Calculated properties

- the gas-phase protolysis Co(acac)2 + HN(CH3)2 → Co(N(CH3)2)(acac) + Hacac, Hacac: acetylacetone (enol), acac: acetylacetonate: collision-limit rate theory on ωB97M-V//ωB97X-D3(BJ) (remark: this method missed its lab check on rates; no saddle was found, and the real rate may be far lower) log10 per-collision reaction probability (upper bound, 100 °C, high-pressure limit) -20.4, log10 per-collision reaction probability (upper bound, 200 °C, high-pressure limit) -15.7, log10 per-collision reaction probability (upper bound, 300 °C, high-pressure limit) -12.7, log10 per-collision reaction probability (upper bound, 400 °C, high-pressure limit) -10.6
- the gas-phase abstraction Al(CH3)2Cl + GeH3 → Al(CH3)2 + GeH3Cl: collision-limit rate theory on ωB97M-V//ωB97X-D3(BJ) (remark: no saddle was found, and the real rate may be far lower) log10 per-collision reaction probability (upper bound, 100 °C, high-pressure limit) -16.4, log10 per-collision reaction probability (upper bound, 200 °C, high-pressure limit) -12.9, log10 per-collision reaction probability (upper bound, 300 °C, high-pressure limit) -10.7, log10 per-collision reaction probability (upper bound, 400 °C, high-pressure limit) -9.1
- gas-phase reaction ZrH3Cl + H2 → ZrH4 + HCl: collision-limit rate theory on ωB97M-V//ωB97X-D3(BJ) (remark: this method missed its lab check on rates; no saddle was found, and the real rate may be far lower) log10 per-collision reaction probability (upper bound, 100 °C, high-pressure limit) -29.4, log10 per-collision reaction probability (upper bound, 200 °C, high-pressure limit) -23.3, log10 per-collision reaction probability (upper bound, 300 °C, high-pressure limit) -19.3, log10 per-collision reaction probability (upper bound, 400 °C, high-pressure limit) -16.5